Simulation summary

HSE06 on r2SCAN geometries run on a-InGaZnO₄, Zn atom (bonded to 5 O; to 4 O without the defect; 3.97 Å from the defect) at an O vacancy (charge +2; the missing O was bonded to 3 In; nearest metals In at 2.1 Å, In at 2.2 Å, In at 2.2 Å, Zn at 3.0 Å and In at 3.2 Å) (remark: such values missed their lab check; a learned potential made the glass) finished: ⁶⁷Zn C_Q = -16.7 MHz